DFT results

[DFT-r2SCAN] monoclinic Hg₃Zn₃Se₃STe₂ (Cm, monoclinic): volume = 27.3 Å³ per atom
[PET-OMat-S+D3(BJ) (machine-learned potential)] tetragonal Rb₂SeCl₄I₂ (I4/mmm, tetragonal): volume = 32.6 Å³ per atom